{"formula": "AlAs6Ga4In", "sg": "#156", "case": "-1.5% uniaxial strain along [0001]", "xc": "GFN1-xTB (tight binding)", "energy relative to the unstrained structure [meV/atom]": 1.770, "uniaxial stress σ (positive in tension) [GPa]": -1.541}